Task: estimate the r²SCAN result for monoclinic Ba5Al (space group C2/m).
Answer: C11 20.1 GPa, C12 5.3 GPa, C13 4.2 GPa, C22 25.2 GPa, C23 5.4 GPa and C33 17.1 GPa

Q: What does r²SCAN give for tetragonal TiWAl6 (space group P4/mmm)?
A: The C11 is 240 GPa, the C12 is 117 GPa, the C13 is 58.1 GPa, the C33 is 289 GPa, the C44 is 113 GPa and the C66 is 148 GPa.